Calculated properties

HSE06 run on m-hafnium dioxide, point defect Se_O, charge +3, spin 1/2, on the O site with 3 Hf at a mean 2.08 Å, about C1 symmetry, nucleus: Hf with 6 O at 2.00 to 2.30 Å and 1 Se at 2.55 Å, 2.55 Å from the atom with the most spin (remark: this charge is never the stable one; the isotropic part lacks core polarization) finished: principal ¹⁷⁷Hf hyperfine value (smallest in size) = -6.56 MHz, principal ¹⁷⁷Hf hyperfine value (middle in size) = -8.13 MHz, principal ¹⁷⁷Hf hyperfine value (largest in size) = -9.35 MHz
HSE06 run on ordered Hf₀.₅Zr₀.₅O₂ (Pc), V_O-La_Hf, polar orthorhombic phase, Hf and Zr in alternate (001) planes, charge +2, spin 1/2, on the O site with 2 Hf and 1 Zr at a mean 2.11 Å, about C1 symmetry, nucleus: Hf with 7 O at 2.09 to 2.20 Å, 2.14 Å from the atom with the most spin (remark: the defect's images may have set the spin's place; the isotropic part lacks core polarization) finished: principal ¹⁷⁷Hf hyperfine value (smallest in size) = -16.7 MHz, principal ¹⁷⁷Hf hyperfine value (middle in size) = -17.0 MHz, principal ¹⁷⁷Hf hyperfine value (largest in size) = -18.7 MHz
HSE06 run on hafnon (hafnium orthosilicate), Ti_Hf-La_Hf, charge +1, spin 1, about C1 symmetry, nucleus: Hf with 8 O at 2.04 to 2.29 Å, 8.56 Å from the atom with the most spin (remark: the isotropic part lacks core polarization) finished: principal ¹⁷⁷Hf hyperfine value (smallest in size) = -8.46 MHz, principal ¹⁷⁷Hf hyperfine value (middle in size) = -8.95 MHz, principal ¹⁷⁷Hf hyperfine value (largest in size) = -9.61 MHz